| formula | space group | case | theory | remark | result |
|---|---|---|---|---|---|
| Al2Pt3Sc(10-10) surface | P63/mmc | 11.1 Å film | DFT-HSE06 | - | calculated VBM–CBM gap 0.00 eV |
| VZr4CN4(110) surface | I4mm | 9.0 Å film | DFT-r2SCAN | - | electron work function 2.44 eV |
| Sr2ZrSnO6 | P21/c | - | r2SCAN+D3(BJ)-ATM | - | V/N 13.5 A^3/atom |
| RhV2C | R3m | - | DFT-PBEsol | without LO-TO splitting | top zone-centre optical mode 744 cm⁻¹ |
| Ba2VO4 | P21/c | Se substituting for O (site 3 of 4), 1 in 16 | DFT-PBEsol | - | electronic DOS in a window of about ±0.4 eV centered on the Fermi energy 0.379 states/eV per atom; electron spin polarization in an energy window around EF 83.81 %; total spin magnetic moment of the cell 4 μB; maximum local spin moment 0.888 μB |
| 211 MAX phase AlTa2C(10-10) surface | - | 10.6 Å film | HSEsol+SOC | doubtful: it includes the strain energy of another functional's geometry | surface energy γ 3.45 J/m^2 |
| chalcopyrite ZnGeAs2 | I-42d | Se on the Ge site, 1 in 8 | r2SCAN+rVV10 | - | substitutional energy 2.02 eV |
| SnIn2Au4Sb | I4/mmm | - | DFT-PBEsol | doubtful | electronic DOS in a window of about ±0.2 eV centered on the Fermi energy 0.323 states/eV per atom |
| SnSi8C | Cm | neutral Si vacancy (site 7 of 8), 30-atom cell | DFT (LDA) | - | electronic DOS in a window of about ±0.4 eV centered on the Fermi energy 0.290 states/eV per atom |
| GaAl3PSb3 | R3m | neutral Ga vacancy, 32-atom cell | HSEsol | - | electronic DOS in a window of about ±0.4 eV centered on the Fermi energy 0.237 states/eV per atom |
| Sn2ZnCa4 | R-3m | neutral Sn on the Zn site, 28-atom cell, from the pure elements | PET-OMAD-S (machine-learned potential) | - | formation enthalpy 0.01 eV |
| ZrSnSe4 | Pmn21 | sheet, 1 layer | rVV10 | - | electronic DOS in a window of about ±0.2 eV centered on the Fermi energy 0.246 states/eV per atom |